DFT results

With r2SCAN, we obtain for Ge3K2S12Sc12 [C2/m, No. 12] a volume of 21.2 Å³/atom.
With r2SCAN, we obtain for the Ba2MoO6Pb (010) surface [Cmc2_1, No. 36] a γ_surf of 0.28 J/m2.
Calculations on HoO6OsSr2 [I4/m, No. 87] with r2SCAN yield a theoretical density of 7.58 g/cc and an energy above the lowest-energy combination of other phases of 8 meV atom⁻¹.
Calculations on ScSe3Y [Fddd, No. 70] with r2SCAN+rVV10 yield a ΔE_f of -2.06 eV per atom.